| Compound | Space group | Functional | Result |
|---|---|---|---|
| CoAl2F9 | C2/m | r2SCAN+U | Al NQCC (absolute value) 0.953 MHz; highest zero-field quadrupole resonance frequency of the Al nuclei 0.285 MHz |
| Ba3Fe2PtO9 | P63mc | r2SCAN+U shifted to the HSE06 gap | calculated onset energy in excess of the band gap Eg 0.00 eV; optical absorption edge at 10 μm⁻¹ (direct transitions only) 0.99 eV; 589 nm absorption coefficient due to k-conserving transitions 13 per μm; limiting efficiency of a 0.5-micrometre-thick solar cell based on the direct absorption spectrum 31.1 % |
| LaGd3S6 | P2_1/m | DFT-r2SCAN | main component Vzz of the EFG tensor at La -3.64 ×10²¹ V/m²; EFG asymmetry (La) 0.54; La NQCC (absolute value) 18.2 MHz; highest zero-field quadrupole resonance frequency of the La nuclei 3.77 MHz |
| NbMnRuSi | F-43m | DFT-HSE06 | calculated energy band gap 0.3 eV |
| Tl2AgMgBr5 | Cmc2_1 | r2SCAN+rVV10 | mean atoms-in-molecules (AIM) basin volume for Tl 30.3 Å^3; mean atoms-in-molecules (AIM) basin volume for Ag 22.7 Å^3; mean atoms-in-molecules (AIM) basin volume for Mg 6.2 Å^3; mean atoms-in-molecules (AIM) basin volume for Br 34.5 Å^3 |
| K2NaLuP2 | Ibam | r2SCAN+rVV10 shifted to the HSE06 gap | long-wavelength refractive index 2.31; ion-clamped dielectric constant 5.35; index of refraction at 589 nm 2.55; zero-frequency electronic birefringence Δn(0) 0.141; birefringence (λ = 589 nm) 0.211; optical absorption edge at 1 μm⁻¹ (direct transitions only) 2.78 eV |
| SrBiMnFeO6 | R3 | r2SCAN+U shifted to the HSE06 gap | calculated onset energy in excess of the band gap Eg 0.24 eV; optical absorption edge at 10 μm⁻¹ (direct transitions only) 3.06 eV; 589 nm absorption coefficient due to k-conserving transitions 0.00 per μm; limiting efficiency of a 0.5-micrometre-thick solar cell based on the direct absorption spectrum 7.9 % |
| Ta3SiN | Cmcm | DFT-r2SCAN | main component Vzz of the EFG tensor at Si 1.20 ×10²¹ V/m²; EFG asymmetry (Si) 0.01; main component Vzz of the EFG tensor at N -1.92 ×10²¹ V/m²; EFG asymmetry (N) 0.76; N NQCC (absolute value) 0.950 MHz; highest zero-field quadrupole resonance frequency of the N nuclei 0.894 MHz |